| compound | symmetry | method | result |
|---|---|---|---|
| zinc blende cadmium selenide | - | r2SCAN+rVV10 | calculated dE_g/d ln V -2.17 eV; bandgap shift per unit pressure 40.1 meV per GPa; calculated dE_g^dir/d ln V -2.17 eV |
| H1 O2 Tl1 | #31 | r2SCAN meta-GGA | calculated dE_g/d ln V -1.21 eV; bandgap shift per unit pressure 11.7 meV per GPa |
| Sr3AsN | Pm-3m | r2SCAN meta-GGA | calculated dE_g/d ln V 2.17 eV; bandgap shift per unit pressure -41.5 meV per GPa; calculated dE_g^dir/d ln V 2.17 eV |
| Al1 H5 Rb2 | #123 | r2SCAN meta-GGA | calculated dE_g/d ln V -0.97 eV; bandgap shift per unit pressure 48.3 meV per GPa; calculated dE_g^dir/d ln V -1.25 eV |
| Sr3Ga2O6 | I4/mmm | r2SCAN meta-GGA | calculated dE_g/d ln V -4.76 eV; bandgap shift per unit pressure 37.8 meV per GPa; calculated dE_g^dir/d ln V -5.02 eV |
| Sr2GaNbO6 | I4/m | r2SCAN meta-GGA | calculated dE_g/d ln V -3.36 eV; bandgap shift per unit pressure 19.0 meV per GPa; calculated dE_g^dir/d ln V -3.36 eV |
| LiCaN | Pnma | r2SCAN+rVV10 | calculated dE_g/d ln V -3.78 eV; bandgap shift per unit pressure 49.4 meV per GPa; calculated dE_g^dir/d ln V -3.78 eV |